{"formula": "Ag2LaSn2Sr", "sg": "P-3m1", "xc": "LDA", "remark": "doubtful: it includes the strain energy of another functional's geometry", "enthalpy of formation [eV atom⁻¹]": -0.6}
{"formula": "F6PbSr", "sg": "P312", "xc": "rev-vdW-DF2", "enthalpy of formation [eV atom⁻¹]": -2.7}
{"formula": "GeHfO8Pb2", "sg": "Cmmm", "xc": "r2SCAN", "enthalpy of formation [eV atom⁻¹]": -1.8}
{"formula": "Sc2SnAs", "sg": "R-3m", "xc": "MS-PBEl", "enthalpy of formation [eV atom⁻¹]": -1.0}
{"formula": "NbMoPt6Zn4", "sg": "I4/mmm", "xc": "r2SCAN", "enthalpy of formation [eV atom⁻¹]": -0.6}
{"formula": "MgSr2Zn", "sg": "Fm-3m", "xc": "optB86b-vdW", "enthalpy of formation [eV atom⁻¹]": -0.1}
{"formula": "Ca2MgSe3", "sg": "P-3m1", "xc": "LDA", "enthalpy of formation [eV atom⁻¹]": -1.9}
{"formula": "SrAg2GaSi", "sg": "I4mm", "xc": "AM05", "enthalpy of formation [eV atom⁻¹]": -0.3}
{"formula": "HfMgPt4Zn2", "sg": "P4/mmm", "xc": "GAM", "enthalpy of formation [eV atom⁻¹]": -0.7}
{"formula": "K2Pb2S3", "sg": "C2/m", "xc": "BEEF-vdW", "enthalpy of formation [eV atom⁻¹]": -0.8}
{"formula": "AlCu4GeScTi", "sg": "P4/mmm", "xc": "r2SCAN", "enthalpy of formation [eV atom⁻¹]": -0.3}
{"formula": "GeHfTa", "sg": "Fmmm", "xc": "MACE-MPA-0 (machine-learned potential)", "enthalpy of formation [eV atom⁻¹]": -0.5}